Calculations on the cleavage of the Si-N bond in Si(NH2)3-NHSiH3 (Si3N4 cluster model) by aqueous HF in the presence of H3PO4 (1 M pre-complexed etchant, +3 explicit H2O, associative route) with ωB97M-V/C-PCM//B3LYP-D4 (remark: this method missed its lab check; probably overstates the barrier, as another protonated group would leave first; a deeper minimum may come first, from which it would be higher; ωB97M-V's Si-N barriers are far below those from measured etch rates) yield a Gibbs energy barrier at 25 °C (largest rise from the reactants or any minimum reached first) of 66.1 kJ/mol and a log10 of the Eyring rate per bond in s⁻¹ (25 °C, 1 mol/L of preassociated etchant) of 1.2. Calculations on the etch step (*NH)(*O)Si(OH)2 + H2O(g) → (*O)Si(OH)3 + *NH2 (H2O breaking the Si-N back bond, with a neighbouring group of the surface as the proton's relay; once the site has reacted with 1 H2O) on amorphous Si2N2O with 1.7 × 10¹⁴ NH2/cm², 3.4 × 10¹⁴ OH/cm² and 3.4 × 10¹⁴ NH/cm² (Si site with initial Si-O bond lengths of 1.62, 1.63 and 1.66 Å and Si-N of 1.71 Å, cleavage of the 1.71 Å bond, 1.18 nm² surface cell) with r2SCAN+rVV10 (remark: its edge-sharing tetrahedra may be unusually reactive; one patch of a glass that a learned potential made; one site of one small amorphous model; the surface is metastable, as it has a lower form) yield a zero-point correction to the reaction energy (from the separated reactants to the product) of 0.12 eV. Calculations on an O atom (bonded to 2 Si at 1.61 to 1.65 Å with an angle of 135°; 3.4 Å from the defect's centre; 1.4 Å into the amorphous SiO2 from the interface) at a Ge dangling bond (backed by two Si and one Ge) (charge -1; 0.7 Å into the Si0.25Ge0.75 from the interface) in a stack of SiO2 on relaxed Si0.25Ge0.75(001) with r2SCAN ΔSCF on HSE06 geometries (remark: atoms' shifts narrowly missed their lab check; one small model of the interface; the alloy is an ordered stand-in) yield a core-level O 1s binding-energy shift (relative to the same atom without the defect) of -0.70 eV. Calculations on the reaction Ru(chd)(CO)3(g) + Al(CH3)3(g) → RuAl(s) + C6H6(g) + 1/4 C2H4(g) + 3 CO(g) + 5/2 CH4(g) (chd: 1,3-cyclohexadiene) with ωB97M-V with measured sublimation enthalpies and rev-vdW-DF2's formation energy of the solid (remark: this method missed its lab check) yield a reaction enthalpy at 298 K of -1.33 eV. With HSE06-D3(BJ), we obtain for the band of the antisymmetric Hf-Cl stretch of Cl bonded to Hf (one mode per cell) at the reacting site before the step O-HfCl3* + H2Se → O-HfCl2(SeH)* + HCl (earlier: HfCl4 binds at O-H and loses Cl as HCl) on α-cristobalite SiO2(101) surface with 4.9 single silanol groups per nm² (slab model with a cell area of 1.6 nm²) (remark: such values missed their lab check in r2SCAN+rVV10; less sure, as it couples to atoms that were held) a harmonic wavenumber of 355 cm-1. With r2SCAN on r2SCAN+rVV10 geometries, we obtain for the reaction Si-O + CH3OH → Si-OCH3 + H-O of one molecule with one Si-O bond in vitreous La2Si2O7 (at one 1.63 Å bond picked for a low transition state and for a low product, with the attacked Si bonded to 4 O, and the leaving O to 1 Si and 2 La at angles of 100° and 130° to the bond) (remark: barely checked against measurements; a learned potential made the glass; other bonds change too; probably about 0.2 eV too low, to judge by coupled cluster on molecules; the search is unsure in glasses with a metal; the highest of 2 saddles; includes a lasting rearrangement of the glass) a transition-state energy (relative to the free gas and the empty glass) of 0.48 eV. With r2SCAN-D4//ωB97X-D3(BJ), we obtain for the gas-phase ion-pair formation e⁻ + MgH(NiPr2) → MgH⁻ + NiPr2⁺ (rearranged) + e⁻ (remark: not checked against measurements) a thermochemical threshold energy at 0 K of 6.86 eV. With HSE06//r2SCAN+rVV10, we obtain for the reaction HF(g) → HF(surface, split or whole) on HF/β-Si3N4(0001) (reconstructed, initially bare, HF coverage 1.3 nm⁻²) (in-plane supercell area: 1.50 nm2) (remark: not checked against measurements; its edge-sharing tetrahedra may be unusually reactive) a mean reaction energy (from zero up to this coverage) of -4.14 eV and a mean reaction energy (from 0.7 per nm² up to this coverage) of -4.16 eV.